Compound  Symmetry  Theory  E(VB) − E(VB−1) [eV]
Pb₂C₂O₄Cl₂  C2/m, no. 12  r2SCAN meta-GGA  0.10